Calculated properties

Compound & Space group & System & Functional & Remark & Result \\
\hline
diffusion of the interstitial N along the coincidence interface of Al3Sc(111) with N-terminated TiN(111) & - & matched at 1:4 surface cells, rotated by 0°, TiN strained by -3.4% and -3.4% & r²SCAN & this method missed its lab check; an idealized interface & ΔE_m ([10-1]) 0.32 eV; ΔE_m ([-12-1]) 0.32 eV; minimum migration barrier over directions, relative to the bulk value -0.74 eV; migration barrier in the easiest direction minus the bulk's, plus the segregation energy -0.97 eV \\
RuSi & Pm-3m & indium hopping between interstitial positions & r²SCAN & not checked against measurements & 3D migration barrier 3.46 eV; dissolution energy of In at the rate-limiting saddle point (reference: bulk indium) 11.55 eV \\
WSi2 & I4/mmm & vacancy-mediated migration of scandium, on W's site, paired with a vacancy of W & RPBE on r2SCAN geometries & not checked against measurements; an upper bound; activation energies built on it missed their lab check & migration barrier within the (001) plane 6.39 eV; upper-bound activation energy for migration in three dimensions 9.18 eV; maximum saddle-point energy of the dopant-moving jumps, with the lowest dopant–vacancy pair as zero 3.75 eV \\
HfC & Fm-3m & vacancy-mediated migration of yttrium, on Hf's site, paired with a vacancy of Hf & r²SCAN & not checked against measurements; a lower path may be missing; activation energies built on it missed their lab check & 3D migration barrier 5.27 eV; maximum saddle-point energy of the dopant-moving jumps, with the lowest dopant–vacancy pair as zero 3.69 eV \\
ZrSiO4 & I41/amd & Cu migration by the interstitial mechanism, path: the lowest for long-range travel along one line, charge +2 & HSE06 & not checked against measurements & migration barrier 0.31 eV; activation volume for migration (positive when the barrier increases with pressure) 0.9 Å^3 \\
NbSi2 & P6222 & vacancy-mediated migration of calcium, on Si's site, paired with a vacancy of Si & PBEsol on r2SCAN geometries & not checked against measurements; activation energies built on it missed their lab check & migration barrier E_m (∥ [001]) 1.94 eV; upper-bound activation energy for migration in three dimensions 2.25 eV; maximum saddle-point energy of the dopant-moving jumps, with the lowest dopant–vacancy pair as zero 1.81 eV \\
diffusion of the pair of substitutional P and a vacancy on Al sites in bulk Al3Sc & - & - & PBEsol & the same calculation in r2SCAN missed its lab check & migration energy 1.14 eV \\
V2N & P-31m & Ta migration by the vacancy mechanism, on V's site, paired with a vacancy of V & optB86b-vdW on r2SCAN geometries & not checked against measurements; activation energies built on it missed their lab check & migration barrier within the (001) plane 2.76 eV; upper-bound activation energy for migration in three dimensions 2.80 eV; maximum saddle-point energy of the dopant-moving jumps, with the lowest dopant–vacancy pair as zero 2.48 eV \\
MoSi2 & I4/mmm & antimony hopping between interstitial positions & RPBE on r2SCAN geometries & not checked against measurements & migration barrier within the (001) plane 2.75 eV; upper-bound activation energy for migration in three dimensions 3.82 eV \\
TiAl3 & I4/mmm & K migration by the vacancy mechanism, on Al's site, paired with a vacancy of Al & PBEsol on r2SCAN geometries & not checked against measurements; activation energies built on it missed their lab check & migration barrier within the (001) plane 1.69 eV; upper-bound activation energy for migration in three dimensions 2.28 eV; maximum saddle-point energy of the dopant-moving jumps, with the lowest dopant–vacancy pair as zero 1.69 eV \\
VN & P-6m2 & platinum hopping between interstitial positions & RPBE on r2SCAN geometries & not checked against measurements & 3D migration barrier 1.17 eV; dissolution energy of Pt at the rate-limiting saddle point (reference: bulk platinum) 14.13 eV \\
cubic Y2O3 & - & cobalt hopping between interstitial positions, path: the lowest for long-range travel, charge +1 & PBEsol & not checked against measurements & migration barrier 1.11 eV; activation volume for migration (positive when the barrier increases with pressure) 2.2 Å^3 \\